- kotulskite (PdTe) in P63/mmc, at 3 GPa: DFT (PBE) lowest optical phonon at the zone centre (negative if imaginary) 78.77 cm⁻¹
- Ti-Ta-Ru compound TiTaRu₂ in P4/mmm, No. 123: DFT (PBEsol) lowest optical phonon at the zone centre (negative if imaginary) 131.1 cm⁻¹